Simulation summary

ZrS2, sheet, -1% biaxial strain in its plane | PBE | IP 6.39 eV